Within LDA, anatase-phase TiO2 with 2 Ti replaced by Ta and 2 O replaced by N in a cell of 8 formula units (most stable configuration found, cell and ions fully relaxed, P2221 symmetry, ideal anatase axes (a ≤ b), single-domain response at fixed strain, T = 0 K) (remark: the same calculation in r2SCAN+rVV10 missed its lab check) is found to have a b-axis large-signal dielectric constant κ for a ±1 MV/cm field swing of 56.0, an induced polarization ΔP along b at E = 1 MV/cm of 4.87 μC/cm2 and a b-axis energy storage density (ESD) at 1 MV/cm of 2.43 J/cm³.
Within LDA, rock-salt MgO with 2 Be for Mg in 16 formula units (one quasi-random cell, (111) film at -2% biaxial strain, space group P1, pseudocubic axes a ≤ b ≤ c, single domain at 0 K and fixed strain) (remark: not checked against measurements; r2SCAN+rVV10 misses the rise in permittivity seen in real (Be,Mg)O films) is found to have a secant permittivity along the film normal between ±1 MV/cm of 9.55, a change in out-of-plane polarization from 0 to 1 MV/cm of 0.76 μC/cm2 and an energy-storage density W at 1 MV/cm normal to the film of 0.38 J/cm³.